1. Zr2Si [I4/mcm], Ru substituting for Si, 1 in 8: HSE03 density of states within about 0.4 eV of the Fermi level 0.614 states/eV per atom
2. rhombohedral TiTa2NbMo4 [R-3m]: r2SCAN+SOC density of states within about 0.4 eV of the Fermi level 0.960 states/eV per atom
3. (100)-oriented tetragonal ScNbSi surface [I4/mmm], 5.7 Å thick layer: r2SCAN work function 3.86 eV
4. hexagonal Zr3Ti3Ge2P [P-62m], neutral Ti-site vacancy (V_Ti), relative to the pure elements, supercell of 27 atoms: PBEsol defect formation energy 3.07 eV